Simulation summary

We ran r2SCAN+rVV10 on La4Sb2AsN2 (C2/m, #12) and found that its V_zz(Sb) is 29.2 ×10²¹ V/m², its EFG asymmetry parameter η at the Sb site is 0.82, its size of the Sb NMR quadrupolar coupling C_Q is 383 MHz, its position of the highest-frequency peak in the antimony NQR spectrum is 104 MHz, its V_zz(As) is 5.14 ×10²¹ V/m² and its EFG asymmetry parameter η at the As site is 0.81. When ernstburkeite (C2H30MgO18S2) is calculated with r2SCAN+rVV10, the V_zz(Mg) is -0.14 ×10²¹ V/m², the EFG asymmetry parameter η at the Mg site is 0.00, the size of the Mg NMR quadrupolar coupling C_Q is 0.671 MHz, the position of the highest-frequency peak in the magnesium NQR spectrum is 0.201 MHz, the V_zz(C) is 2.00 ×10²¹ V/m² and the EFG asymmetry parameter η at the C site is 0.00.